Calculations on an In atom (neighbours O at 2.09, 2.12, 2.12, 2.18 and 2.47 Å; nearest metal Ga at 3.00 Å; 5.31 Å from the defect) at an O vacancy holding one H (charge 0; as H on metal; the missing O was bonded to 1 In and 2 Ga; nearest metals Ga at 1.7 Å, In at 2.2 Å, Ga at 2.4 Å, Ga at 3.4 Å and Ga at 3.8 Å) in amorphous indium gallium zinc oxide with an atomic ratio of In:Ga:Zn = 2:3:1 with HSE06 on r2SCAN geometries (remark: a learned potential made the glass; this form is never the stable one in HSE06) yield a s-like net spin within the atom's PAW radius of 0.032 electrons, a p-orbital spin population in the atom's PAW sphere of 0.028 electrons and a d component of the site-projected spin magnetisation (PAW sphere) of 0.015 electrons.

Calculations on the bond scission HCOOH(a) → HCOO(a) + H(a) on Ru(10$\bar{1}$5) with an ethylbenzene adlayer of 1.8 molecules/nm² (1.69 nm² cell, PhEt: ethylbenzene) with rev-vdW-DF2 yield a r(O···H) of the scissile bond in the transition structure of 1.35 Å, a TS imaginary mode frequency with a frozen slab (absolute value) of 1348 cm^-1, a q$_{Bader}$(ads) at the TS of -0.77 e and a ΔZPE‡ (forward) of -0.21 eV.

With r2SCAN meta-GGA, we obtain for Li on Nb's site in amorphous Ni60Nb40 (mean over sites) (remark: not checked against measurements; a learned potential made the glass; only 2 sites gave a value) a formation energy of the substitutional atom, bulk Li and Nb references of 0.88 eV.

With HSE06 ΔSCF, we obtain for a Si atom (bonded to 3 O at 1.59 to 1.73 Å and 1 N at 1.68 Å; 1.8 Å from the defect's centre; 1.4 Å into the amorphous Si4O5N2 from the interface) at an N vacancy (charge +1; 1.9 Å into the amorphous Si4O5N2 from the interface) in a stack of Si$_{4}$O$_{5}$N$_{2}$/Si(001) interface (remark: atoms' shifts narrowly missed their lab check; one small model of the interface; atoms move off their sites; the frozen core made Si's shifts 12% too large in test molecules; includes this model's interface dipole) a ΔBE(Si 2p) vs. the interior mean of defect-free Si of 4.24 eV.

With ωB97M-V//ωB97X-D3(BJ), we obtain for gaseous Ni(NH2)2 (remark: the singlet is spin-contaminated, so the true gap may be twice this) an E$_{S}$ − E$_{T}$ of 30.0 kJ mol⁻¹.

With r2SCAN meta-GGA, we obtain for an O atom (bonded to 3 In and 1 Ga; 2.76 Å from the defect) at an O vacancy holding two H (charge 0; as two H on metals; the missing O was bonded to 1 In, 1 Ga and 1 Zn; nearest metals Ga at 1.8 Å, Zn at 1.9 Å, In at 2.2 Å, Ga at 3.2 Å and Ga at 3.5 Å) in amorphous indium gallium zinc oxide with an atomic ratio of In:Ga:Zn = 3:2:1 (remark: not checked against measurements; a learned potential made the glass; with the core hole its sign may differ) an initial-state ΔBE(O 1s) vs. the O mean in the defect-free film of 0.11 eV and an initial-state O 1s core-level binding energy shift relative to the same atom in the defect-free structure of -0.14 eV.

Calculations on the aqueous cleavage of the Si-As bond of SiH2(OH)-AsH2 (a cluster model of arsenic-doped silicon) by water (helped by NH3) (plus 3 explicit H2O, etchant conc. 1 M, proceeding associatively on a path other than the lowest found) with LC-ωPBE-D3(BJ)/SMD//B3LYP-D4 (remark: this method missed its lab check) yield a Gibbs energy of activation at 25 °C taken as the largest increase from the reactants or any preceding minimum of 55.1 kJ mol⁻¹.

Calculations on the band of the N-H stretch of hydrogen-bonded NH2 bonded to Hf and Si (the higher in wavenumber of 2 such; one mode per cell) at the reacting site before the step N-H* + N-Hf(NH2)3* → (N)2Hf(NH2)2* + NH3 (earlier: HfCl4 binds at N-H and loses Cl as HCl, then NH3 replaces the grafted group's Cl with NH2, releasing HCl (three times)) on β-Si$_{3}$N$_{4}$(0001) with surface densities of 6.0 nm⁻² for NH$_{2}$ and 6.0 nm⁻² for NH (cell area 1.5 nm²) with rev-vdW-DF2 yield an average length of the bonds undergoing the stretching vibration of 1.033 Å.

Calculations on the reactant complex of the gas-phase abstraction Rh(C2H4)2(acac) + Cl → Rh(CH3C(O)CHC(CH2)O)(C2H4)2 + HCl (doublet; acac: acetylacetonate) with ωB97M-V//ωB97X-D3(BJ) (remark: not checked against measurements) yield an enthalpy change from the free reactants at 298 K of -177.8 kJ mol⁻¹.

Calculations on a Zn atom (neighbours O at 1.86 and 2.00 Å; H at 1.64 Å; nearest metal Ga at 2.74 Å; 1.59 Å from the defect) at an O vacancy holding one H (charge 0; as H on metal; the missing O was bonded to 2 Ga and 1 Zn; nearest metals Zn at 1.6 Å, Ga at 1.9 Å, Ga at 2.7 Å, Zn at 2.8 Å and Zn at 3.6 Å) in low-density a-InGaZnO$_{4}$ model with ρ = 5.24 g·cm⁻³ with r2SCAN meta-GGA (remark: a learned potential made the glass; this form is never the stable one in HSE06) yield a s-like net spin within the atom's PAW radius of 0.001 electrons, a p-orbital spin population in the atom's PAW sphere of 0.036 electrons and a d component of the site-projected spin magnetisation (PAW sphere) of 0.022 electrons.

With TASK on r2SCAN geometries, we obtain for the P63mc phase of AlN incorporating 1.3×10²¹ Si atoms per cm³ in place of 2.78% of its Al atoms (periodic charge-neutral dopants, lattice of the undoped crystal from r2SCAN, site point group m, no spin-orbit coupling) (remark: not checked against measurements; another form is close in energy, and other methods may prefer it) a relative conduction band velocity at E$_{F}$ assuming one electron per dopant (doped over undoped, with the dopant-array band-folding correction) of 0.95, a spectral weight retained by the unfolded CB at the energy that one electron per dopant would fill it to of 84 %, a silicon admixture in the conduction band at the level reached if each dopant gave one electron of 7.3 % and a percentage contribution of the replaced atom to the undoped conduction band, at the level it would fill to if each dopant gave one electron of 1.8 %.

Calculations on the reaction PO* → O* + P* on Pt(111) with harmonic transition-state theory on RPBE//rev-vdW-DF2 yield a log10 of the forward rate coefficient in s⁻¹ at 200 °C of -13.2, a log10 of the forward rate coefficient in s⁻¹ at 300 °C of -8.7, a log10 of the forward rate coefficient in s⁻¹ at 400 °C of -5.5 and a log10 k$_{b}$ (s⁻¹ per site, unit coverages) at 300 °C of 3.8.